First-principles data

[HSE06] wurtzite GaN in P63mc, Fe-vacancy pair (Fe_{Ga}–V_{N}), charge 0, spin 2, about Cs symmetry, nucleus: Ga with 4 N at 1.95 Å, 3.22 Å from the atom with the most spin (remark: the isotropic part lacks core polarization): principal value of A(⁶⁹Ga) closest to zero = 9.39 MHz, gallium-69 hyperfine parameter along the principal axis of second-strongest coupling = 9.99 MHz, gallium-69 hyperfine parameter along the principal axis of strongest coupling = 12.6 MHz
[optB88-vdW//rev-vdW-DF2] AlH3Cl/Al3Sc(111) with mixed Al/Sc termination (remark: the same calculation in rev-vdW-DF2 missed its lab check; some starts fell apart, so it may be short-lived): ΔE_f (vs. Al(s), HCl(g), H2(g)) = -2.12 eV
[ωB97X-D3(BJ)] gas-phase reaction Si(CH3)3(N(CH3)2) + Si(OCH3)(OSiH3)3 → Si(CH3)3(OSi(OSiH3)3) + N(CH3)3, second reactant: a molecular model of a methoxy group; surface modeled: silica: activation entropy at 298 K and 1 bar relative to the separated reactants on the singlet surface = -244.6 J/(mol K), ZPVE term in the enthalpy barrier for the singlet channel with respect to infinitely separated reactants = 5.3 kJ mol⁻¹
[B2GP-PLYP-D3(BJ)//ωB97X-D3(BJ)] gaseous CF3CF=CHF, name: (Z)-1,2,3,3,3-pentafluoropropene: ionisation energy (vertical) = 11.07 eV, IE_ad = 10.53 eV
[ωB97M-V without VV10//ωB97X-D3(BJ)] gaseous NiF(dmamp), name: (1-dimethylamino-2-methyl-2-propoxo)fluoronickel: μ_tot = 4.83 D
[r2SCAN] a-InGaZnO4 (cooling rate 3 K/ps), O atom (bonded to 1 Ga and 2 Zn; 3.22 Å from the defect) at an O vacancy (charge +2; the missing O was bonded to 1 In and 2 Ga; nearest metals Ga at 2.2 Å, In at 2.5 Å, Ga at 2.7 Å, Ga at 3.2 Å and In at 3.7 Å) (remark: not checked against measurements; a learned potential made the glass; includes a lasting rearrangement of the glass; without the cell's charged background, about 0.2 eV higher per unit of positive charge; with the core hole its sign may differ): O 1s BE shift (initial state only) vs. mean O BE of the defect-free film = -0.09 eV, initial-state contribution to the O 1s binding energy shift, referenced to the same atom with no defect present = -0.04 eV
[r2SCAN + a wind-force scattering model] Cu in Fm-3m, migration of a substitutional In impurity atom into a neighboring V_Cu, 2.53 Å jump with fractional vector 0, 0.5, 0.5 (remark: this method missed its lab check): electron-wind coefficient K = Z*_wind ρ for current along the jump (negative for a push along the electron flow) = -104 μΩ cm
[HSE06-D3(BJ)//r2SCAN+rVV10] noncrystalline Ta2O5 surface with 4.7 OH per 100 Å², etch step *Ta + *OH + HF(g) → *Ta-F + H2O(g) (HF turning OH into H2O), at a site with one Ta that starts bonded to O at 1.88, O at 1.93, O at 1.98, O at 2.01, O at 2.02 and O at 2.14 Å, 1.27 nm² cell (remark: not checked against measurements; a higher saddle may lie on the way; one patch of a glass that a learned potential made; the saddle covers only a later part of the step; the surface is metastable, as it has a lower form): energy barrier from the adsorbed reactants to the transition state = 0.46 eV, transition-state energy relative to the separated reactants = -0.38 eV
[detailed balance with unit sticking on rev-vdW-DF2] WF4 adsorbate on the silicon-terminated (112) face of tetragonal-phase WSi2 (remark: this method missed its lab check on binding energies; some starts fell apart, so it may be short-lived): log10 k_des(200 °C) in s⁻¹ = -9.3, log10 k_des(300 °C) in s⁻¹ = -4.8, log10 k_des(400 °C) in s⁻¹ = -1.6
[RPBE + a wind-force scattering model] IrSi in Pnma, jump of one matrix silicon atom into an adjacent vacant silicon site, 3.62 Å jump with fractional vector -0.5, 0, 0.37 (remark: the same calculation in r2SCAN missed its lab check; the crystal distorts easily, so it may depend on the cell; may depend on the cell's size; its sign is often wrong in transition metals): electron-wind coefficient K = Z*_wind ρ for current along the jump (negative for a push along the electron flow) = 155 μΩ cm
[ωB97X-D3(BJ)] gaseous BMe(OH)2, name: dihydroxy(methyl)borane: B–C distance = 1.577 Å, minimum B–O distance between central atom and ligand = 1.368 Å, longest B–O distance from the central atom to a ligand = 1.379 Å, minimum C-B-O angle = 120 degrees, maximum C-B-O angle = 123 degrees, bond angle ∠(O–B–O) = 117 degrees
[r2SCAN+rVV10] CHF3 on clean Ti(0001), coverage 0.84 per nm², intact (remark: the slab's magnetism is unchecked; the slab's magnetism is probably much exaggerated; some Bader basins are ill defined): Bader net charge on the adsorbed molecule or its fragments = -0.08 e
[r2SCAN + harmonic transition-state theory] Ge DB backed by three O atoms near the Ge(001)/GeO2 interface, 3.7 Å into the amorphous GeO2 from interface 2, total charge +1, reaction: Ge-H + H on an anion → bare Ge + H2 (remark: one path at one site in one model; only H's modes are counted; no tunnelling; not checked against measurements): forward H/D kinetic isotope effect at 125 °C = 3.2, forward H/D kinetic isotope effect at 400 °C = 2.0
[PBEsol ΔSCF on r2SCAN+rVV10 geometries] bare InP(110), C atom (bonded to 2 O and C) of intact adsorbed acetic acid, coverage 0.68 per nm² (remark: its lab check passed, but had no case like this; less sure, as electrons probably drifted into a level that the hole pulls down): C 1s core ionization energy (relative to the vacuum level of the surface with no adsorbate, calibrated using one experimental peak) = 293.41 eV
[r2SCAN] O at the Σ7 (0001) twist grain boundary in hcp Ru, one solute atom per 1.33 nm² (remark: only its sign was checked against measurements): Rice-Wang strengthening energy per solute atom (positive = strengthening, negative = embrittling), solute in its most stable site on either fracture surface = -3.05 eV, change in work of separation per unit area (solute at its most stable site on either fracture surface) = -0.37 J/m²
[ωB97M-V/SMD//B3LYP-D4] the aqueous cleavage of the Al-O bond of Al(OH)2(H2O)-OAl(OH)2(H2O) (a cluster model of Al2O3) by Cl⁻, 3 further explicit waters, etchant at 1 mol/L, a path on which the metal first binds the new group (remark: this method missed its lab check; the metal has fewer neighbors than in many solids, so may react far more easily than its film; the metal may hold too few waters; ωB97M-V's barriers on metals are below measured ones; forms with a further bridge, which can be much lower, were left out): ΔG‡ component at 25 °C from the electronic energy in vacuum = 41.6 kJ mol⁻¹, continuum solvation term of the activation Gibbs energy ΔG‡ at 25 °C = -1.0 kJ mol⁻¹, zero-point vibrational energy (ZPVE) contribution to the Gibbs energy of activation at 25 °C = -0.8 kJ mol⁻¹, ΔH_therm contribution to ΔG‡(25 °C) = -1.7 kJ mol⁻¹, entropic contribution (−TΔS‡) to the Gibbs free energy of activation at 25 °C = 3.8 kJ mol⁻¹
[r2SCAN] interstitial F at the coincidence interface of Al-terminated θ-CuAl2(001) with TiN(001), one solute atom per 0.72 nm², matched at 1:4 surface cells, rotated by 0°, TiN strained by 0.3% and 0.3% (remark: this method missed its lab check; an idealized interface, with no sites tried inside the TiN): Rice-Wang change in cleavage work per impurity atom (negative when embrittling), impurity left on the TiN side of the cleaved interface = -0.50 eV, change in interfacial work of separation ΔW_sep per area, solute on the TiN side after fracture = -0.11 J/m²
[r2SCAN] Rh in Fm-3m, Ar trapped at a vacancy, Ar next to 12 Rh: Ar Bader charge = -0.11 e, V_Bader(Ar) = 13.4 Å3
[RPBE on r2SCAN geometries] substitutional Au on the Ru site in amorphous Ru37Ta37N26, mean over sites (remark: not checked against measurements; a learned potential made the glass; only 2 sites gave a value): substitutional defect formation energy (bulk Au and bulk Ru reservoirs) = 0.65 eV
[HSE06 + Boltzmann transport with a constant mean free path] LiB in P63/mmc, r2SCAN structure (remark: the same calculation in r2SCAN missed its lab check; the lattice has imaginary phonons at 295 K in one or more functionals; the mean Hall coefficient's sign depends on the scattering that is assumed; so anisotropic that a polycrystal's value can lie far from the mean): ordinary R_H at 295 K (H ∥ a, low-field limit, negative if electron-like) = -6.65 ×10⁻¹⁰ m³/C, ordinary Hall resistivity per unit field ρ_H/B at 295 K for weak B along c (negative for electron-like conduction) = -1.41 ×10⁻¹⁰ m³/C, direction-averaged ordinary low-field Hall coefficient R_H at 295 K (negative for electrons) = -4.90 ×10⁻¹⁰ m³/C
[HSE06 on r2SCAN geometries] a-InGaZnO (In:Ga:Zn = 10:1:1), In atom (with a share of the trapped electrons; neighbours O at 2.08, 2.09, 2.18 and 2.25 Å; nearest metal In at 3.03 Å; 5.25 Å from the defect) at interstitial H (charge -1; as a hydroxyl; nearest metals In at 2.6 Å, In at 2.6 Å, In at 2.8 Å, In at 2.9 Å and In at 3.0 Å) (remark: such values missed their lab check, which had only other elements; a learned potential made the glass; it may ionize in a larger cell; metals trap two of the electrons, and in HSE06 such forms are almost never as stable as charge +1; includes a lasting rearrangement of the glass; the sign means little, as η is near 1): ¹¹⁵In C_Q = 112 MHz, η_Q = 0.96
[transition-state theory on r2SCAN-D4//PBE0-D3(BJ)] gas-phase reaction AlH3 + HF → AlH2F + H2 (remark: not checked against measurements; the reactants first form a complex; the barrier from the reactants' complex may be much higher; at the collision or kT/h limit): base-10 logarithm of the per-molecule reaction rate in s⁻¹ at 200 °C and p(co-reactant) = 100 Pa = 7.0, base-10 logarithm of the per-molecule reaction rate in s⁻¹ at 300 °C and p(co-reactant) = 100 Pa = 7.0, base-10 logarithm of the per-molecule reaction rate in s⁻¹ at 400 °C and p(co-reactant) = 100 Pa = 7.0
[r2SCAN] beta-Si3N4, C-O pair (C_{N}–O_{N}), charge 0, Cs symmetry: interatomic distance d_C–Si from the defect C, averaged over 3 adjacent Si atoms = 1.738 Å, interatomic distance d_O–Si from the defect O, averaged over 2 adjacent Si atoms = 1.763 Å, total spin moment m_spin = 0 μB
[binary-encounter-Bethe (BEB) theory on Hartree-Fock orbitals with an ωB97M-V threshold] gaseous InH(OH), name: hydrido(hydroxo)indium (remark: not checked against measurements): peak electron-impact total ionization cross section (TICS) = 6.33 Å², electron energy at which the ionization cross section peaks = 82 eV